First-principles data

r2SCAN run on GaCu2Ni3 (Cmmm), +1% axial strain in the [001] direction finished: longest Ga–neighbour distance in the first coordination sphere = 2.600 angstrom, mean transverse normal strain = -0.457 %
r²SCAN+rVV10 run on YGaI2Cl2 (P-1), +1% biaxial strain in the (001) plane finished: longest Ga–neighbour distance in the first coordination sphere = 3.288 angstrom, ε⊥ (normal to the (001) plane) = -0.851 %